DFT results

the gas-phase dissociation IrBr2 → IrBr + Br; ωB97M-V//ωB97X-D3(BJ) (remark: not checked against measurements; includes a large, rough spin-orbit shift); bond dissociation energy D_0: 3.27 eV
β-trisilicon tetranitride, C_i, total magnetic moment 1 μB for q = -3 and 0 μB for q = -4, metastable configuration at q = -3; HSE06 (remark: one charge is never the lowest (negative U); the same atoms are lower as another defect; an unsure charge correction; such values missed their lab check); emission linewidth at 0 K for hole capture by the -4 charge state: 0.69 eV
(001)-oriented polar orthorhombic Hf0.5Zr0.5O2 (space group Pca2_1) between short-circuited nitrogen-terminated WN(0001) electrodes, 8 cation layers thick, ordered alloy, NiAs-type WN strained to match the film, abrupt interfaces, single domain, polarization relative to cubic fluorite; r²SCAN+rVV10 (remark: the same calculation in HSE06 missed its lab check; the electrode is strained by up to 7.2%; the relaxation didn't fully converge; an electrode reconstructed); electron barrier height for polarization directed away from the interface: 1.35 eV; electron injection barrier at the electrode to which the polarization points: 2.84 eV; hole Schottky barrier height with polarization pointing away from the interface: 3.30 eV; hole barrier height for polarization directed toward the interface: 1.81 eV
α-quartz silicon dioxide, Ga_Si, most stable configuration of each charge state; HSE06 (remark: not checked against measurements); relaxation volume for q = -1, EF at the VBM: 10.1 Å^3; relaxation volume ΔV_rel of the -1 charge state, Fermi energy at the conduction band edge: -6.7 Å^3; slope of defect formation energy vs. (001) biaxial tensile strain, charge state -1, Fermi level at VBM: -44 meV/%; lowest slope of formation energy vs. tensile strain among defect orientations, uniaxial stress along [100], charge -1, Fermi level at the valence band maximum: -30 meV/%; maximum strain derivative of the defect formation energy over orientations, uniaxial tension along [100], charge state -1, Fermi level at the VBM: -3 meV/%
Si(100)-(2×1), with one H on each dimer atom, etch step (*Si)2(*SiH)SiH + F2(g) → (*Si)2(*SiH)SiF + HF(g) (F2 replacing H), 1.18 nm² cell; r²SCAN+rVV10; reaction ZPE change, ΔZPE_rxn (separated products minus separated reactants): 0.05 eV
amorphous InGaZnO4 cooled from the melt at 270 K/ps, Ga atom (bonded to 5 O; to 4 O without the defect; 2.56 Å from the defect) at interstitial H (charge -1; as a hydroxyl; nearest metals Ga at 2.5 Å, Ga at 2.6 Å, Zn at 2.6 Å, Ga at 2.8 Å and Zn at 2.9 Å); HSE06 on r²SCAN geometries (remark: such values missed their lab check; a learned potential made the glass; it may ionize in a larger cell; metals trap two of the electrons, and in HSE06 such forms are almost never as stable as charge +1); ⁷¹Ga NMR quadrupolar coupling parameter C_Q: 27.2 MHz
O at the Σ5 (001) twist grain boundary in fcc Cu, one solute atom per 0.64 nm²; PBEsol (remark: the same calculation in r2SCAN missed its lab check); E_seg,min (from a bulk Cu interstitial site, negative if bound): -0.82 eV
splitting of AlH(CH3)Cl* into AlHCl* + CH3* on the mixed aluminum/rhodium-terminated RhAl(110) surface; harmonic transition-state theory on rev-vdW-DF2 (remark: this method missed its lab check on barriers; a bond is so stretched that an adsorbate may be little more than its pieces); 300 °C reverse rate constant per site at unit coverages, log10(k/s⁻¹): 8.8
(CH3)3CN* dissociation to CH3C(CH2)(CH3)N* + H* over the hexagonal MoSi2(10-11) surface with Si termination; optB88-vdW//rev-vdW-DF2 (remark: not checked against measurements); reaction energy with each species adsorbed separately: 0.25 eV
Y-doped wurtzite Ga0.75Sc0.25N with Y on 8.33% of cation sites, 0 GPa, Ga32Sc12Y4N48 quasirandom supercell, single configuration; r²SCAN+rVV10; effective CN of N: 3.8; average length of bonds to N: 1.998 Å
single Hf atom on freestanding monolayer h-BN with a single B vacancy whose 3 rim atoms are exchanged for O, at the first-order saddle point of the penetration path; r²SCAN+rVV10; absolute out-of-plane displacement from the sheet mid-plane: 0.55 Å; electrons lost by Hf according to Bader charge analysis: 1.57 e; Hirshfeld magnetic moment of Hf: 1.10 μB; spin moment of the whole cell (N↑ − N↓): 2 μB; minimum Hf–O separation: 2.03 Å; minimum Hf–B separation: 2.12 Å
oxygen-vacancy–chlorine complex near the interface of an amorphous HfO2 film on amorphous InGaZn4O7, 0.6 Å from interface 1 on the amorphous InGaZn4O7 side; r²SCAN (remark: one site in one model; not checked against measurements); Eb(Cl) at constant q = +1 (vs. free Cl atom, Eb > 0 means bound): 4.08 eV
clean ruthenium (0001) surface, MoO2Cl2 adsorbed on a full inhibitor layer of (dimethylamino)trimethylsilane (bound by SiMe3(NMe2) → SiC5H14N* + ½ H2; 1.9 per nm²), less one molecule per cell,, lateral cell area: 1.57 nm²; transition-state theory on optB88-vdW//r²SCAN+rVV10 (remark: not checked against measurements; with estimated vibrations); Arrhenius activation energy of molecular desorption at 400 °C: 3.00 eV; log10 k_des (k_des in s⁻¹) for desorption of the intact molecule at 250 °C: -11.6; log10 k_des (k_des in s⁻¹) for desorption of the intact molecule at 400 °C: -5.1; log10 k_des (k_des in s⁻¹) for desorption of the intact molecule at 550 °C: -1.0
O-centered Al₂O dangling bond near the monolayer MoS2–amorphous Al2O3 interface after H addition, 2.0 Å from interface 2 on the amorphous Al2O3 side; r²SCAN+rVV10 (remark: one site in one model; shallow levels aren't counted; a lower structure may be missing; a lower state of another sort isn't counted); equilibrium defect charge for any Fermi-level position within the band gap of monolayer MoS2: 0.00 e
CH2C(O)O(ads) → CHC(O)O(ads) + H(ads) on the Rh(111) surface; optB88-vdW//rev-vdW-DF2 (remark: the same calculation in rev-vdW-DF2 missed its lab check); Ea from the adsorbed reactant: 0.88 eV
GaN (gallium(III) nitride) (P63mc, no. 186), hexagonal wurtzite, shear plane (0001), shear direction [1-100], cell otherwise free to deform; r²SCAN; change in volume when sheared to 35.9% strain: -3.2 %; change in volume when sheared to 36.8% strain: -3.3 %
gas-phase reaction HfCl3(NiPr2) → HfHCl3 + iPrN=CMe2; r²SCAN-D4//PBE0-D3(BJ) (remark: not checked against measurements; the saddle lies below the separated products); enthalpy of activation, ΔH‡, at T = 298 K for one step: 164.4 kJ/mol
SiGe (F-43m, no. 216), knocked-on silicon atom, E_PKA = 20.6 eV, one run, T = 0 K, 144 atoms, CN = 4 (Ge), initial velocity ≈3° off [110] and 38° off the PKA→bonded neighbor vector, impact parameter b = 0.2 Å to Si 3.9 Å ahead; r²SCAN molecular dynamics; excess potential energy over the defect-free crystal at t = 415.71 fs: 12.52 eV; excess potential energy over the defect-free crystal at t = 619.42 fs: 11.38 eV; excess potential energy over the defect-free crystal at t = 932.42 fs: 9.33 eV
the first transition state in the aqueous cleavage of the Si-N bond of Si(OH)3-NHSiF3 (a cluster model of silicon nitride) by HF with H3O⁺, 3 further explicit waters, etchant at 1 mol/L, its parts already together, associative path; at this point: Si-F forms and H transfer; ωB97M-V/SMD//B3LYP-D4; Si-N WBO (bond to leaving group): 0.71; partial charge on the central Si from IAO population analysis: 1.89 e; IAO charge on the leaving N: -1.22 e; Si-F WBO (bond being formed): 0.20
B19 MoIr; r²SCAN + Boltzmann transport (remark: this method missed its lab check; the phonons aren't converged); phonon-limited electrical resistivity along a at 373 K: 14.4 uOhm cm; phonon-limited electrical resistivity along b at 373 K: 14.6 uOhm cm; electron-phonon resistivity at 373 K along [001]: 14.6 uOhm cm; orientationally averaged phonon-limited resistivity at 373 K: 14.6 uOhm cm
wurtzite AlN alloyed with La at 25% of cation sites, with La filling contiguous (0001) planes in turn, supercell of Al36La12N48, σij = 0 for all components; r²SCAN+rVV10 (remark: the cell is held, and may deform if free); mean Z* of La normal to the c axis: 4.39 e; average Born effective charge of La along the c axis: 2.73 e; mean Z* of Al normal to the c axis: 2.54 e; average Born effective charge of Al along the c axis: 3.09 e; mean Z* of N normal to the c axis: -3.00 e; average Born effective charge of N along the c axis: -3.00 e
an O vacancy in a stack of monoclinic HfO2(010) between Mo(110) electrodes, 2.2 Å from the electrode's outer plane at interface 2, at a site bonded to 2 Hf + 1 Mo, 9.4×10¹³ per cm²; PBEsol (remark: one site in one model); number of electrons donated to the metal gate by the defect, Bader partitioning: 0.67
gas-phase reaction RhCp(C2H4)2 + H2 → RhH(C2H4)2 + CpH; transition-state theory on ωB97M-V//PBE0-D3(BJ) (remark: not checked against measurements; oxidative addition wasn't searched); decadic logarithm of the rate per molecule (s⁻¹) at T = 200 °C with 100 Pa of the co-reactant: -15.2; decadic logarithm of the rate per molecule (s⁻¹) at T = 300 °C with 100 Pa of the co-reactant: -11.9; decadic logarithm of the rate per molecule (s⁻¹) at T = 400 °C with 100 Pa of the co-reactant: -9.6
an isolated pair of neutral S and K atoms, lowest electronic state found, relative to the separate atoms; scalar-relativistic PBE0 (remark: not checked against measurements); two-body interaction energy at 0.45 Å separation: 969.4 eV; two-body interaction energy at 0.5 Å separation: 729.0 eV; two-body interaction energy at 0.6 Å separation: 444.8 eV; two-body interaction energy at 0.7 Å separation: 293.4 eV; two-body interaction energy at 0.8 Å separation: 198.4 eV; two-body interaction energy at 0.9 Å separation: 129.7 eV